Compound & Space group & Case & Theory & Remark & Result \\
\hline
Zn2RuSc2 & I4/mmm, tetragonal & - & r2SCAN+SOC & - & electronic density of states near the Fermi level (within about 0.2 eV) 0.279 states/eV per atom \\
Ni2YSi2 & I4/mmm, tetragonal & +2% biaxial strain in the (110) plane & OFR2 & - & electronic density of states near the Fermi level (within about 0.2 eV) 0.654 states/eV per atom; strain-induced change in total energy 8.252 meV atom⁻¹; mean in-plane normal stress in the tension-positive convention 4.417 GPa \\
CuAsS & P-3m1, trigonal & - & optPBE-vdW & - & electronic density of states near the Fermi level (within about 0.2 eV) 0.292 states/eV per atom \\
Au2Te2S & C2/m, monoclinic & - & DFT (LDA) & doubtful: it relaxed to a cell whose proportions differ from the given one's by over 8% & electronic density of states near the Fermi level (within about 0.2 eV) 0.360 states/eV per atom \\